{"formula": "ordered W0.5Mo0.5S1.5Te0.5", "sg": "#6", "case": "sheet, thickness of 2 layers", "xc": "LDA", "remark": "doubtful", "ionization potential [eV]": 6.06}
{"formula": "ordered SnS1.5Se0.5", "sg": "#8", "case": "sheet, thickness of 3 layers", "xc": "LDA", "remark": "doubtful", "ionization potential [eV]": 6.12}
{"formula": "YScInN3 (010) surface", "sg": "#44", "case": "7.0 Å thin film", "xc": "HSE06", "ionization potential [eV]": 4.34}
{"formula": "ordered LiCl0.75Br0.25 (010) surface", "sg": "#12", "case": "9.1 Å thin film", "xc": "LDA", "ionization potential [eV]": 6.60}
{"formula": "Y2O3", "sg": "R-3c", "case": "(0001) surface, 5.0 Å film", "xc": "PBEsol", "ionization potential [eV]": 3.41}
{"formula": "Tl3AsSe3", "sg": "R3m", "case": "(11-20) surface, 4.9 Å film", "xc": "HSE06@PBE", "ionization potential [eV]": 4.93}
{"formula": "GeO2", "case": "(001) film, about 7 Å thick, with hafnium in place of the outermost germanium", "xc": "HSE06@PBE", "ionization potential [eV]": 5.14}
{"formula": "I-Cu2WS4", "case": "sheet, number of layers: 1", "xc": "PBE+D3(BJ)", "ionization potential [eV]": 5.66}
{"formula": "Zn3SSeTe (11-20) surface", "sg": "#156", "case": "8.2 Å thin film", "xc": "PBE0@PBE", "ionization potential [eV]": 6.50}
{"formula": "In2GaAs2Sb (11-20) surface", "sg": "#156", "case": "8.6 Å thin film", "xc": "PBE+D4", "ionization potential [eV]": 4.79}
{"formula": "CuPt-ordered InP0.5As0.5 (11-20) surface", "case": "4.2 Å thin film", "xc": "PBE", "ionization potential [eV]": 5.34}
{"formula": "stishovite (SiO2)", "case": "(110)-oriented surface, 5.9 Å thin film", "xc": "HSE06@PBE", "ionization potential [eV]": 9.47, "experimental value": "SiO2 (amorphous): ionisation energy 9.4 eV"}